{"formula": "Zr₃C", "sg": "R3̄m", "case": "single ytterbium impurity atom", "xc": "DFT (r2SCAN)", "solution energy of Yb [eV]": 0.31, "enthalpy of solution of Yb at saturation [eV]": 0.31, "misfit volume of Yb [Å^3]": 5.6}